Simulation summary

Compound	Symmetry	Case	Method	Remark	Result
Ru₂V₂Ti₂ZrHf	#115	-	r²SCAN+D3(BJ)	-	ΔHf -0.4 eV/atom
Tl₃AsS₃	#160	ε_biax = +1.6% in the (0001) plane, all other strains zero	LAK	-	ΔE vs. the undeformed cell 1.607 meV/atom; mean in-plane stress σ∥ (positive = tensile) 0.602 GPa
In₇NP₆	#119	-	r2SCAN meta-GGA	-	hole effective mass (harmonic mean over directions) 0.148 m₀
Ag₂GeSSe₂	#36	-	PBEsol+D3(BJ)	doubtful: the gap is so narrow that the bands may be crossed or inverted	calculated minimum direct band gap 0.320 eV
Sc₂Cu₂SiGeSe₈	#5	-	HSE06 hybrid DFT	-	calculated minimum direct band gap 2.179 eV
PbSrSn2O6	P4/mmm	at 6 GPa	PBEsol0	-	calculated bandgap 4.2 eV
AlGa₂InSb₄	#39	-	HSE06 hybrid DFT	doubtful: it includes the strain energy of another functional's geometry	energy difference ΔE with respect to the I-4 ordered configuration 2.445 meV/atom
Al₄NiCoRu₂	#99	-	DFT-LDA	-	ΔHf -0.7 eV/atom